Simulation summary

Crystal  Symmetry  Case  Functional  Remark  Result
monoclinic MgSSe2Te3Zn5  Pm  -  HSE06 hybrid DFT  -  computed energy gap 1.97 eV
tetragonal Ba2Ga4Li3Pd  P-4m2  -  r2SCAN meta-GGA  -  calculated density 4.862 g cm⁻³; avg. NN distance rNN 2.784 angstrom; length of lattice vector a 4.504 angstrom; c-axis lattice parameter 11.46 angstrom; average first-shell bond length around the Li site 2.702 angstrom
hexagonal IrNi5  P-62m  -  AM05  -  DOS within ~0.2 eV of EF 1.600 states/eV per atom; spin polarisation near the Fermi level -54.20 %; highest spin magnetic moment among all atomic sites 0.702 Bohr magnetons
tetragonal Ga7Ni2Sc  I4/mmm  -  vdW-DF3-opt1  -  computed energy gap 0.00 eV
CsIBr6  R-3  -  DFT (PBEsol)  -  E_form -0.66 eV per atom
triclinic ClRuTe  P-1  P-1 order with 54% unlike pairs  optB88-vdW  doubtful: it includes the strain energy of another functional's geometry  energy relative to the C2/m ordering -34.70 meV per atom
Sc2MoO6  I-42m  on the lattice of Lu2MoO6  r2SCAN meta-GGA  -  C33 186.2 GPa; C44 28.48 GPa; Poisson's ratio (Hill) 0.308; longitudinal acoustic velocity (polycrystalline average) 6.175 km/s; polycrystalline transverse sound velocity 3.251 km/s; θD from elastic constants 453.7 K
C18H16S2  P21/c  at 4.5 GPa  HSE06+D3(BJ)  -  computed minimum direct energy gap 3.274 eV